Crystal; System; Functional; Remark; Shortest O-Cu contact [Å]; ⟨q_Bader⟩ of solute O [e]; Mean volume of the Voronoi polyhedra centred on solute oxygen atoms [Å3]
O at the asymmetric 35.4° grain boundary (1 -4 1)/(-11 -4 5) (Σ27) in fcc Cu; lowest arrangement found, 9.83 solute atoms per nm²; r²SCAN; "the solute changed the boundary's structure; a lower structure may exist"; 1.84; -1.11; 10.2